With r²SCAN+rVV10, we obtain for orthorhombic Ga$_{5}$BiP$_{4}$ [Pca2$_{1}$, #29] a density of 5.24 g/cm³, an energy relative to competing phases of 39 meV atom⁻¹, a cohesion energy of 3.56 eV atom⁻¹ and a total density of states (TDOS) at E$_{F}$ of 0.06 per eV per atom.

Calculations on beta-CaB$_{4}$O$_{7}$ with r²SCAN yield a density of 3.35 g/cm³, an energy relative to competing phases of 6 meV atom⁻¹ and a cohesion energy of 6.69 eV atom⁻¹.

With r²SCAN+U, we obtain for La3ScO6 [Cmc21] (no spin) a density of 5.68 g/cm³.

With r²SCAN+rVV10, we obtain for MnZn2Ga2P4 [P-421m] a density of 4.43 g/cm³, an energy relative to competing phases of 32 meV atom⁻¹ and a cohesion energy of 3.41 eV atom⁻¹.

Calculations on trigonal Mg$_{3}$O$_{2}$(TeO$_{3}$) [P$\bar{3}$m1, #164] with r²SCAN+rVV10 yield a density of 3.95 g/cm³, an energy relative to competing phases of 407 meV atom⁻¹ and a cohesion energy of 4.50 eV atom⁻¹.

Calculations on monoclinic ZrVSbO$_{7}$ [P2/c, #13] with r²SCAN+rVV10 yield a density of 4.58 g/cm³, an energy relative to competing phases of 2 meV atom⁻¹ and a cohesion energy of 5.91 eV atom⁻¹.

With r²SCAN, we obtain for triclinic ScAlTiO$_{5}$ [P$\bar{1}$, #2] a density of 3.68 g/cm³, an energy relative to competing phases of 48 meV atom⁻¹ and a cohesion energy of 6.75 eV atom⁻¹.

Calculations on monoclinic CoV$_{2}$O$_{5}$ [C2/c, #15] with r²SCAN+U yield a density of 4.14 g/cm³ and an energy relative to competing phases of 37 meV atom⁻¹.

With r²SCAN+rVV10, we obtain for Pt (spin-unpolarized) a density of 21.43 g/cm³ and a cohesion energy of 6.12 eV atom⁻¹. When Pt (Fm-3m) is measured, the cohesive energy is 5.85 eV per atom (298 K). When Pt (fcc, Fm-3m) is measured, the density is 21.4 g/cm³ (293 K).

Calculations on hexagonal Zr$_{3}$Ti$_{2}$Mn$_{3}$ [P6/mmm, #191] (spin-unpolarized) with r²SCAN yield a density of 6.85 g/cm³, a cohesion energy of 4.45 eV atom⁻¹ and a total density of states (TDOS) at E$_{F}$ of 0.88 per eV per atom.

Calculations on hexagonal Mo$_{2}$Co$_{3}$Si [P6$_{3}$/mmc, #194] with r²SCAN yield a density of 9.22 g/cm³, an energy relative to competing phases of 34 meV atom⁻¹, a cohesion energy of 5.20 eV atom⁻¹ and a total density of states (TDOS) at E$_{F}$ of 1.00 per eV per atom.

With r²SCAN, we obtain for ZnHfRuO6 [P321] a density of 7.35 g/cm³, an energy relative to competing phases of 111 meV atom⁻¹, a cohesion energy of 5.40 eV atom⁻¹ and a total density of states (TDOS) at E$_{F}$ of 0.26 per eV per atom.

Calculations on triclinic Mn$_{3}$FeAl$_{11}$ [P1, #1] with r²SCAN yield a density of 4.08 g/cm³, an energy relative to competing phases of 8 meV atom⁻¹, a cohesion energy of 3.82 eV atom⁻¹ and a total density of states (TDOS) at E$_{F}$ of 0.22 per eV per atom.

Calculations on tetragonal Hf$_{5}$C$_{2}$ [I4$_{1}$/a, #88] with r²SCAN yield a density of 12.44 g/cm³, an energy relative to competing phases of 86 meV atom⁻¹, a cohesion energy of 7.30 eV atom⁻¹ and a total density of states (TDOS) at E$_{F}$ of 0.52 per eV per atom.

With r²SCAN+U, we obtain for monoclinic ScCrF$_{5}$ [C2/c, #15] a density of 3.08 g/cm³ and an energy relative to competing phases of 28 meV atom⁻¹.

Calculations on Th2GaP [Cmcm] with r²SCAN yield a density of 9.07 g/cm³, an energy relative to competing phases of 30 meV atom⁻¹, a cohesion energy of 5.67 eV atom⁻¹ and a total density of states (TDOS) at E$_{F}$ of 0.46 per eV per atom.

Calculations on Mn3CuPo4 [Pccm] with r²SCAN yield a density of 7.22 g/cm³, an energy relative to competing phases of 55 meV atom⁻¹, a cohesion energy of 3.01 eV atom⁻¹ and a total density of states (TDOS) at E$_{F}$ of 0.34 per eV per atom.

Calculations on trigonal HoMnPS [P3m1, #156] with r²SCAN+rVV10 yield a density of 5.45 g/cm³ and an energy relative to competing phases of 67 meV atom⁻¹.

Calculations on triclinic Tm$_{4}$B$_{3}$C$_{4}$ [P$\bar{1}$, #2] with r²SCAN yield a density of 8.83 g/cm³, an energy relative to competing phases of -14 meV atom⁻¹ and a total density of states (TDOS) at E$_{F}$ of 0.16 per eV per atom.

Calculations on orthorhombic CoSnGe [Cmce, #64] with r²SCAN yield a density of 8.38 g/cm³, an energy relative to competing phases of 186 meV atom⁻¹, a cohesion energy of 3.84 eV atom⁻¹ and a total density of states (TDOS) at E$_{F}$ of 0.40 per eV per atom.

Calculations on rhombohedral Mg$_{3}$MoO$_{6}$ [R3, #146] (spin-unpolarized) with r²SCAN+U yield a density of 4.20 g/cm³.

Calculations on MnCoAl2 [I4/mmm] with r²SCAN yield a density of 5.55 g/cm³, an energy relative to competing phases of 80 meV atom⁻¹, a cohesion energy of 4.14 eV atom⁻¹ and a total density of states (TDOS) at E$_{F}$ of 0.40 per eV per atom.

With r²SCAN, we obtain for tetragonal Fe$_{5}$GaGe$_{2}$ [I4/mmm, #139] a density of 7.98 g/cm³, a cohesion energy of 4.23 eV atom⁻¹ and a total density of states (TDOS) at E$_{F}$ of 0.539 per eV per atom.

With rev-vdW-DF2, we obtain for rhombohedral LiSn$_{2}$As$_{2}$ [R$\bar{3}$m, #166] a density of 5.35 g/cm³, an energy relative to competing phases of 52 meV atom⁻¹ and a total density of states (TDOS) at E$_{F}$ of 0.42 per eV per atom.